According to scalar-relativistic r2SCAN, the isolated neutral Ar–Co diatomic system (lowest electronic state found) has an energy of the next electron configuration found above the lowest (2.4 Å apart) of 0.06 eV, an energy of the next electron configuration found above the lowest (2.6 Å apart) of 0.05 eV and an energy of the next electron configuration found above the lowest (2.8 Å apart) of 0.05 eV.
According to CCSD(T) with measured sublimation enthalpies, the reaction MoOCl4(g) + 4/3 Al(CH3)3(g) → Mo(s) + 4/3 AlCl3(g) + CO(g) + 3/2 H2(g) + 3 CH3(g) has a reaction enthalpy at 298 K of 1.55 eV.
According to r2SCAN-D4//ωB97X-D3(BJ), the gas-phase oxidative addition RhCp + CH4 → RhH(CH3)Cp (remark: the same calculation in ωB97M-V missed its lab check on activation energies) has a transition-state enthalpy at 298 K (relative to the separated reactants, singlet path, step 2 of 2) of -19.0 kJ/mol.
At the scalar-relativistic ωB97M-V level, the isolated neutral Zr–Cd diatomic system (lowest electronic state found, relative to the separate atoms) (remark: not checked against measurements) shows an interaction energy (1.3 Å apart) of 62.08 eV, an interaction energy (1.4 Å apart) of 42.35 eV, an interaction energy (1.5 Å apart) of 29.25 eV, an interaction energy (1.6 Å apart) of 20.46 eV, an interaction energy (1.8 Å apart) of 9.976 eV and an interaction energy (2 Å apart) of 4.801 eV.
At the r2SCAN-D4//ωB97X-D3(BJ) level, the product complex (PC) for the ligand exchange Zn(CH3)2(g) + AlH3(g) → ZnH(CH3)(g) + AlH2(CH3)(g) (singlet) (remark: not checked against measurements) shows an enthalpy at 298 K relative to the separated reactants of -126.9 kJ/mol.
According to r2SCAN+rVV10 on rescaled r2SCAN geometries, H trapped at a vacancy of Si in NiSi (Pnma) (remark: not checked against measurements) has a log10 of the vacancies per host atom needed to trap half of the H (100 °C) of -17.9, a log10 of the vacancies per host atom needed to trap half of the H (400 °C) of -10.1 and a log10 of the vacancies per host atom needed to trap half of the H (800 °C) of -6.4.
At the r2SCAN+rVV10 level, the reaction F(g) → F(surface) on NiAl (110) surface, bare before adsorption, with 8.7 × 10¹⁴ F atoms/cm² adsorbed (0.92 nm² cell) (remark: this method missed its lab check; a rebuilt layer, which a real surface needn't reach) shows a mean reaction energy (from zero up to this coverage) of -5.22 eV.
According to r2SCAN+rVV10, substitutional Ti on the W site in freestanding 2H-WS2 monolayer (remark: not checked against measurements) has a formation energy when neutral (from hcp Ti and bcc W) of -0.48 eV.
At the r2SCAN + T-matrix and Boltzmann transport level, Cd on C's site in 3C-SiC (F-43m) (charge +4, no free-carrier scattering, 1e20 defects/cm³) (remark: this method missed its lab check on dopants that give free carriers; the defect's scattering is probably a little low) shows a mean phonon-defect scattering rate from the force-constant change alone (2 THz) of 1.0 ns⁻¹, a mean phonon-defect scattering rate from the force-constant change alone (3 THz) of 320 ns⁻¹, a mean phonon-defect scattering rate from the force-constant change alone (4 THz) of 21 ns⁻¹, a mean phonon-defect scattering rate from the force-constant change alone (6 THz) of 33 ns⁻¹, a mean phonon-defect scattering rate from the force-constant change alone (8 THz) of 140 ns⁻¹ and a mean phonon-defect scattering rate from the force-constant change alone (12 THz) of 150 ns⁻¹.
At the transition-state theory on r2SCAN+rVV10 level, the reaction Si-N + H2 → Si-H + H-N of one molecule with one Si-N bond in silicon-rich hydrogenated amorphous silicon nitride (SiN:H) with 13% H (modelled as Si52N56H16) (at one 1.79 Å bond picked as typical, with the attacked Si bonded to 1 H, 2 N and 1 Si, and the leaving N to 3 Si at angles of 108° and 115° to the bond) (remark: not checked against measurements; the glass is a bond-switching model; other bonds change too; no tunnelling or back reaction) shows a log10 of the prefactor in s⁻¹ (including the zero-point term, 25 °C) of 12.2, a log10 of the rate constant in s⁻¹ (once the molecule is beside the bond, 400 °C) of -2.2, a log10 of the rate per bond in s⁻¹ (in equilibrium with the gas at 1 bar, 400 °C) of -12.9, a log10 of the prefactor in s⁻¹ (including the zero-point term, 400 °C) of 12.1, a log10 of the rate constant in s⁻¹ (once the molecule is beside the bond, 900 °C) of 3.8 and a log10 of the rate per bond in s⁻¹ (in equilibrium with the gas at 1 bar, 900 °C) of -4.7.
At the r2SCAN meta-GGA level, P segregated at the Σ5 (210)[001] symmetric tilt grain boundary in fcc Cu (substituting on the most compressed Cu site, one solute atom per 0.86 nm²) (remark: this method missed its lab check) shows a segregation energy from a substitutional site in bulk Cu (negative if bound) of -0.04 eV.
At the r2SCAN+rVV10 level, the reaction Ni(CH3)* + Cl* → NiCl(CH3)(g) at the added Ni atom (originally bonded to 4 Cl) on NiCl2(10-14) with a single NiCl2 unit added (1.44 nm² cell) (remark: not checked against measurements; another spin state is close in energy) shows a desorption energy of the etch product of 1.58 eV.
At the RPBE level, F at the Σ5 (310)[001] symmetric tilt grain boundary in bcc W (1.26 solute atoms per nm²) (remark: the same calculation in r2SCAN missed its lab check) shows a segregation energy from its most stable site in bulk W (negative if bound) (most stable site) of -2.57 eV.
At the ωB97X-D3(BJ) level, the reactant complex (RC) for the abstraction Al(CH3)3(g) + OH(g) → Al(CH2)(CH3)2(g) + H2O(g) (doublet) shows a C-H distance (bond that the reaction breaks) of 1.09 Å, a C-H Mayer bond order (bond that the reaction breaks) of 0.95, a O-H distance (bond that the reaction forms) of 3.08 Å and a O-H Mayer bond order (bond that the reaction forms) of 0.00.
According to r2SCAN meta-GGA, Si (Fd-3m) with C on 0.781% of the Si sites (3.9×10²⁰ cm⁻³) (periodic array of neutral dopants, at the undoped r2SCAN lattice, no spin-orbit coupling) (remark: not checked against measurements) has a shift of the valence band edge on doping (aligned at the host's cores) of 0.001 eV, a spectral weight kept by the valence band edge of 98 %, a share of the valence band edge on C of 0.7 %, a shift of the conduction band edge on doping (aligned at the host's cores) of -0.004 eV, a spectral weight kept by the conduction band edge of 96 % and a share of the conduction band edge on C of 1.2 %.
According to transition-state theory on CCSD(T)//PBE0-D3(BJ), the gas-phase reaction ZrCp2Me2 + HF → ZrCp2MeF + CH4 (remark: not checked against measurements; the reactants first form a complex; the barrier from the reactants' complex may be much higher) has a log10 of the rate per molecule in s⁻¹ under 100 Pa of the co-reactant (200 °C) of 2.4, a log10 of the rate per molecule in s⁻¹ under 100 Pa of the co-reactant (300 °C) of 2.4 and a log10 of the rate per molecule in s⁻¹ under 100 Pa of the co-reactant (400 °C) of 2.4.
At the r2SCAN+rVV10 level, the removal of one surface atom as AlH3(g) on clean Al(100) surface after uptake of 6.3 H atoms/nm² (1.27 nm² cell) (remark: not checked against measurements; an upper bound) shows a removal energy (at the easiest site found, with any ligands taken from the surface) of 2.10 eV.
At the HSE06 hybrid DFT level, interstitial Cu in diamond-cubic Ge (Fd-3m) shows a distance from the Cu atom to its nearest neighbour, Ge (charge +1) of 2.45 Å.
At the ωB97M-V//ωB97X-D3(BJ) level, the dissociative (e,2e) ionization of gas-phase AsH2(SiH3) to SiH3⁺ and neutral AsH2 (remark: not checked against measurements) shows a thermochemical threshold energy at 0 K of 10.74 eV.
At the harmonic transition-state theory on optB88-vdW//rev-vdW-DF2 level, the reaction acac* → CH3C(O)CHC(CH2)O* + H* on Ru(10-11) (acac: acetylacetonate) (remark: the same calculation in rev-vdW-DF2 missed its lab check on barriers) shows a log10 of the forward rate constant in s⁻¹ (200 °C) of 11.9, a log10 of the forward rate constant in s⁻¹ (300 °C) of 12.1, a log10 of the forward rate constant in s⁻¹ (400 °C) of 12.3 and a log10 of the backward rate constant in s⁻¹ (300 °C, per site at unit coverages) of 6.7.
At the r2SCAN molecular dynamics level, the recoil ejection of H from the surface of H/Si0.5Ge0.5(100)-(2×1) (1 H per dimer atom) + HF (0.8 nm⁻²) (kick along the outward normal to the H atom, which has 1 H-Ge bond to the surface and is outermost, 1.22 nm² cell at 0 K, one trajectory after a recoil of 3.333 eV) shows a force pulling the H back (at 2.26 fs) of 2.69 eV/Å, a force pulling the H back (at 5.26 fs) of 2.16 eV/Å, a force pulling the H back (at 9.73 fs) of 0.69 eV/Å and a force pulling the H back (at 16.03 fs) of 0.29 eV/Å.
According to PBEsol on r2SCAN geometries, Ru solute atom at an Re lattice site near the I2 SF on (0001) of rhenium (P6_3/mmc) (remark: not checked against measurements) has a segregation energy (on the site nearest the fault plane, negative if bound) of 0.144 eV and a segregation energy (on the lowest site near the fault, negative if bound) of -0.016 eV.
At the B2GP-PLYP-D3(BJ)//ωB97X-D3(BJ) level, the gas-phase dissociative electron attachment e⁻ + IrCp(CO)(CNMe) → IrCp(CO)⁻ + CNMe (CNMe: methyl isocyanide) (remark: not checked against measurements) shows a thermochemical threshold energy at 0 K of 1.48 eV.
At the r2SCAN on r2SCAN+rVV10 geometries level, an F atom (in F4W; bonded to W, and to Al of the surface) of reacted WF6 (split into F4W (on Al and O) and 2 × F (on Al)) on bare (0001) surface of α-Al2O3 (coverage 0.73 per nm²) (remark: other products may be lower) shows a Bader charge of F (ground state) of -0.78 e, a Bader charge of F (with the core hole, counting its charge) of -0.02 e and an adsorbate's gain of Bader electrons with the core hole (which overstates the charge transfer) of 0.25.
At the CCSD(T)//ωB97X-D3(BJ) level, the gas-phase dissociative ionization e⁻ + SiH2(OMe)2 → SiH2(OMe) + OCH3⁺ (rearranged) + 2 e⁻ (remark: not checked against measurements) shows a thermochemical threshold energy at 0 K of 12.25 eV.
According to optB88-vdW//rev-vdW-DF2, the reaction RhCp(CO)2* → Rh(CO)2* + (Cp)* on Rh(111) precovered with 12.7 H per nm² (1.57 nm² cell) (remark: the same calculation in rev-vdW-DF2 missed its lab check on clean surfaces' barriers; DFT didn't follow the whole path; the clean surface's value is doubtful; it binds differently on the clean surface) has an energy of the transition state less that on the clean surface, both relative to the gas of 0.78 eV.
At the CCSD(T)//ωB97X-D3(BJ) level, the gas-phase dissociation HfH(NMe2) → Hf(NMe2) + H (remark: not checked against measurements; the spin-orbit correction may lower a closed shell slightly too much) shows a bond dissociation energy at 0 K of 2.95 eV.
According to r2SCAN ΔSCF on r2SCAN+rVV10 geometries, a surface Co atom (bonded to H and 9 Co, and to 2 B of the adsorbate; level with the adsorbate-free surface's top heavy atom) beside reacted B2H6 (split into B2H5 (on Co) and H (on Co)) on pristine Co(0001) (coverage 1.19 per nm²) (remark: its lab check passed, but had no case like this; other products may be lower; about the mean of a spin-split line) has a core-level Co 2p3/2 binding-energy shift (relative to the substrate's own line) of 0.12 eV, an initial-state part of the Co 2p3/2 shift (relative to the substrate's own line) of -0.01 eV and a final-state (screening) part of the Co 2p3/2 shift (relative to the substrate's own line) of 0.13 eV.
At the optB86b-vdW level, a parallel bilayer of InSe sliding from AbbA BccB to AbbA CaaC stacking (under a vertical pressure of 4 GPa, sites lettered from the bottom, anions in capitals) (remark: not checked against measurements) shows a lattice constant (fixed at the lone layer's) of 4.022 Å, a change in the electrostatic potential step (vacuum above minus below) of 31.5 mV, a switchable 2D polarization (half the magnitude of the change in the vertical dipole per area) of 0.140 pC/m, a 2D elastic constant C11 of one layer of 52.7 N/m and a 2D elastic constant C12 of one layer of 14.4 N/m.
According to RPBE on rescaled r2SCAN geometries, a free-standing 0.21 nm thick (001) film of TiSi2 (Fddd) (with a the shortest axis and c the longest, 1 atomic layer, 300 K, current along [1-10]) (remark: not checked against measurements) has a ballistic conductance per width (Fermi level shifted by -0.2 eV) of 3.90 G₀/nm, a ballistic conductance per width (Fermi level shifted by -0.1 eV) of 3.18 G₀/nm, a ballistic conductance per width (Fermi level shifted by +0.1 eV) of 2.90 G₀/nm and a ballistic conductance per width (Fermi level shifted by +0.2 eV) of 2.98 G₀/nm.
According to ωB97M-V//ωB97X-D3(BJ), the gas-phase adduct of WCl5 with CH3OH preceding protonolysis to W(CH3O)Cl4 and HCl (doublet) (remark: not checked against measurements; strong spin-orbit coupling is left out) has an enthalpy at 298 K relative to the separated reactants of -83.3 kJ/mol.
At the HSE06 on r2SCAN geometries level, a Zn atom (bonded to 4 O at 1.91 to 2.00 Å) in amorphous In-Ga-Zn oxide (In:Ga:Zn = 1:1:4) (defect-free, quenched sample 2) (remark: such values missed their lab check; a learned potential made the glass) shows a quadrupole coupling C_Q of ⁶⁷Zn of -20.5 MHz.